First-principles data

Ga2Pd6Sc (C2/m, no. 12), (010) surface plane, 6.7 Å film / DFT-r2SCAN (remark: doubtful: the cells may differ in a second way, such as a distortion that only some of them made, so their differences needn't come from the stated change) / specific surface energy 1.26 J m⁻²